First-principles data

LaY₃Lu₂N₆ (space group C2, monoclinic) by HSE06 (remark: doubtful: it includes the strain energy of another functional's geometry) -> energy of mixing from LaY5N6 and LaLu5N6 in the C2/m structure 2.497 meV/atom
LaYLu₄N₆ (space group C2, monoclinic) by WC (remark: doubtful: it includes the strain energy of another functional's geometry) -> energy of mixing from LaY5N6 and LaLu5N6 in the C2/m structure 4.770 meV/atom